Calculated properties

Be4TeO7 [F-43m, cubic] (temperature: 150) was studied in r2SCAN, where its lattice thermal conductivity in its best direction at 150 K by the Boltzmann equation in r2SCAN equals 229.32 W/(m K), its mean lattice thermal conductivity with one isotope of each element at 150 K by the Boltzmann equation in r2SCAN equals 280.23 W/(m K), its share of the heat-carrying phonons' scattering that is by four-phonon collisions at 150 K by the Boltzmann equation in r2SCAN equals 1.0 %, its free path beyond which half of the heat is carried at 150 K by the Boltzmann equation in r2SCAN equals 1129.0 nm, its lattice thermal conductivity along a at 150 K by the Boltzmann equation in r2SCAN equals 229.32 W/(m K) and its lattice thermal conductivity along b at 150 K by the Boltzmann equation in r2SCAN equals 229.32 W/(m K).

Within r2SCAN+rVV10, SrZrO3 [Cmcm] is found to have a calculated least direct gap of 4.11 eV.